{"formula": "B5Al2Sb7", "sg": "I-4m2", "xc": "r²SCAN", "density [g/cm³]": 5.400, "mean distance to the nearest neighbour [Å]": 2.377, "lattice constant a [Å]": 3.875, "lattice constant c [Å]": 39.33, "mean distance from the B site to its 4 nearest neighbours [Å]": 2.323}